Pt7GaGe2Bi2 (I4/mmm, no. 139) was studied in r2SCAN, where its Bader partial charge averaged over Pt sites equals -0.54 e, its Bader partial charge averaged over Ga sites equals 0.99 e, its Bader partial charge averaged over Ge sites equals 0.69 e and its Bader partial charge averaged over Bi sites equals 0.71 e.

Ca4As2Se (Fd-3m, no. 227) was studied in r2SCAN+rVV10, where its Bader partial charge averaged over Ca sites equals 1.44 e, its Bader partial charge averaged over As sites equals -2.10 e and its Bader partial charge averaged over Se sites equals -1.58 e.

Within r2SCAN, ScAuZn4 (P6/mmm, no. 191) is found to have a Bader partial charge averaged over Sc sites of 1.52 e, a Bader partial charge averaged over Au sites of -1.04 e and a Bader partial charge averaged over Zn sites of -0.12 e.

SrAg2SnF8 (P2/m) was studied in r2SCAN, where its Bader partial charge averaged over Ag sites equals 0.80 e, its Bader partial charge averaged over Sr sites equals 1.74 e, its Bader partial charge averaged over Sn sites equals 2.82 e and its Bader partial charge averaged over F sites equals -0.77 e.

Within r2SCAN+rVV10, Ba2Te2S5 (P-1) is found to have a Bader partial charge averaged over Ba sites of 1.52 e, a Bader partial charge averaged over Te sites of 0.78 e and a Bader partial charge averaged over S sites of -0.92 e.

Sr2CeNpN4 (P2/m, no. 10) was studied in r2SCAN, where its Bader partial charge averaged over Sr sites equals 1.43 e, its Bader partial charge averaged over Ce sites equals 1.97 e, its Bader partial charge averaged over Np sites equals 2.09 e and its Bader partial charge averaged over N sites equals -1.73 e.

Within r2SCAN, Rb2C2O4 (Pbam, no. 55) is found to have a Bader partial charge averaged over Rb sites of 0.89 e, a Bader partial charge averaged over C sites of 1.72 e and a Bader partial charge averaged over O sites of -1.31 e.

Within r2SCAN, SrLa14Mg (P4/mmm) is found to have a Bader partial charge averaged over Sr sites of 0.84 e, a Bader partial charge averaged over La sites of -0.02 e and a Bader partial charge averaged over Mg sites of -0.55 e.

AlCrS3 (Cmc21, no. 36) was studied in r2SCAN+rVV10, where its Bader partial charge averaged over Al sites equals 2.34 e, its Bader partial charge averaged over Cr sites equals 1.43 e and its Bader partial charge averaged over S sites equals -1.26 e.

Within r2SCAN+rVV10, C8H10N2O4 (P-1, no. 2) is found to have a Bader partial charge averaged over C sites of 0.60 e, a Bader partial charge averaged over H sites of 0.28 e, a Bader partial charge averaged over O sites of -1.24 e and a Bader partial charge averaged over N sites of -1.34 e.

TaRuRhAl (F-43m) was studied in r2SCAN, where its Bader partial charge averaged over Ta sites equals 1.41 e, its Bader partial charge averaged over Ru sites equals -1.64 e, its Bader partial charge averaged over Rh sites equals -1.56 e and its Bader partial charge averaged over Al sites equals 1.78 e.

Ba6PtP2 (C2/m, no. 12) was studied in r2SCAN+rVV10, where its Bader partial charge averaged over Ba sites equals 0.92 e, its Bader partial charge averaged over Pt sites equals -1.75 e and its Bader partial charge averaged over P sites equals -1.90 e.

Li(H2SeO3)(HSeO3) (Pc) was studied in r2SCAN, where its Bader partial charge averaged over Li sites equals 0.92 e, its Bader partial charge averaged over H sites equals 0.65 e, its Bader partial charge averaged over Se sites equals 2.09 e and its Bader partial charge averaged over O sites equals -1.18 e.

Ti8CrGa2 (Immm, no. 71) was studied in r2SCAN, where its Bader partial charge averaged over Ti sites equals 0.69 e, its Bader partial charge averaged over Cr sites equals -1.87 e and its Bader partial charge averaged over Ga sites equals -1.84 e.

Within r2SCAN, TiPtAuZn (F-43m, no. 216) is found to have a Bader partial charge averaged over Ti sites of 1.61 e, a Bader partial charge averaged over Pt sites of -1.21 e, a Bader partial charge averaged over Au sites of -0.90 e and a Bader partial charge averaged over Zn sites of 0.51 e.

Within r2SCAN+U, CrSnO4 (I-4m2, no. 119) is found to have a Bader partial charge averaged over Cr sites of 2.09 e, a Bader partial charge averaged over Sn sites of 2.63 e and a Bader partial charge averaged over O sites of -1.18 e.

RbGaGeSe3 (Cmcm, no. 63) was studied in r2SCAN+rVV10, where its Bader partial charge averaged over Rb sites equals 0.81 e, its Bader partial charge averaged over Ga sites equals 1.02 e, its Bader partial charge averaged over Ge sites equals 0.76 e and its Bader partial charge averaged over Se sites equals -0.86 e.

Cs2CoPt2Se4 (Fmmm, no. 69) was studied in r2SCAN+rVV10, where its Bader partial charge averaged over Cs sites equals 0.79 e, its Bader partial charge averaged over Co sites equals 0.54 e, its Bader partial charge averaged over Pt sites equals -0.11 e and its Bader partial charge averaged over Se sites equals -0.48 e.

La3As2S (Immm) was studied in r2SCAN+rVV10, where its Bader partial charge averaged over La sites equals 1.65 e, its Bader partial charge averaged over As sites equals -1.74 e and its Bader partial charge averaged over S sites equals -1.47 e.

Within r2SCAN, CaCN2 (R-3m, no. 166) is found to have a Bader partial charge averaged over Ca sites of 1.60 e, a Bader partial charge averaged over C sites of 1.74 e and a Bader partial charge averaged over N sites of -1.67 e.

Cu4SnP10 (R3m, no. 160) was studied in r2SCAN, where its Bader partial charge averaged over Cu sites equals 0.24 e, its Bader partial charge averaged over Sn sites equals 0.70 e and its Bader partial charge averaged over P sites equals -0.17 e.

Ni5AuZn6 (Cmmm, no. 65) was studied in r2SCAN, where its Bader partial charge averaged over Ni sites equals -0.20 e, its Bader partial charge averaged over Au sites equals -0.77 e and its Bader partial charge averaged over Zn sites equals 0.29 e.

YSc3Se2 (C2/m, no. 12) was studied in r2SCAN, where its Bader partial charge averaged over Y sites equals 1.61 e, its Bader partial charge averaged over Sc sites equals 0.51 e and its Bader partial charge averaged over Se sites equals -1.57 e.

Within r2SCAN, Ba2GaSn3 (Cm) is found to have a Bader partial charge averaged over Ba sites of 1.23 e, a Bader partial charge averaged over Ga sites of -0.48 e and a Bader partial charge averaged over Sn sites of -0.66 e.